Task: estimate the r2SCAN+rVV10 result for the reaction Mo(C6H6)2 → Mo(C6H6)* + C6H6 at a full inhibitor layer of acetylacetone (enol) (bound by Hacac + NH2* → C5H7O2* + NH3; 3.4 per nm²), less one molecule per cell, on amorphous Si3N4 with 4.3 NH2 and 4.3 NH per nm² (1.16 nm² cell) (remark: an unconfirmed saddle; one patch of a glass that a learned potential made; the slab has a lower form).
Answer: Bader charge of the reacting N atom at the transition state -1.60 e and Bader charge of the reacting Mo atom at the transition state 1.30 e